Simulation summary

r²SCAN gives a Ga atom (bonded to 5 O; 3.86 Å from the defect) at an O vacancy holding one H (charge +1; as H on metal; the missing O was bonded to 1 In and 3 Ga; nearest metals Ga at 1.9 Å, Ga at 2.1 Å, Ga at 2.5 Å, In at 2.5 Å and Ga at 3.2 Å) in amorphous mixed oxide of indium, gallium and zinc in the atomic proportions 1:4:1 (remark: not checked against measurements; a learned potential made the glass; without the cell's charged background, about 0.2 eV higher per unit of positive charge; with the core hole its sign may differ) an initial-state Ga 1s core-level binding energy shift relative to the Ga average in the defect-free film of -0.02 eV and an initial-state ΔBE(Ga 1s) vs. the same atom without the defect of 0.09 eV. r²SCAN gives a Ga atom (bonded to 4 O; 3.81 Å from the defect) at an O vacancy (charge 0; the missing O was bonded to 2 In, 1 Ga and 1 Zn; nearest metals Zn at 1.5 Å, Ga at 1.7 Å, In at 2.2 Å, In at 2.7 Å and In at 3.2 Å) in amorphous mixed oxide of indium, gallium and zinc in the atomic proportions 3:2:1 (remark: not checked against measurements; a learned potential made the glass; with the core hole its sign may differ) an initial-state Ga 1s core-level binding energy shift relative to the Ga average in the defect-free film of -0.13 eV and an initial-state ΔBE(Ga 1s) vs. the same atom without the defect of -0.03 eV.